BaCoS₂ in P-1, triclinic by r2SCAN meta-GGA -> average Ba Bader charge 1.49 e, average Co Bader charge 0.86 e, average S Bader charge -1.17 e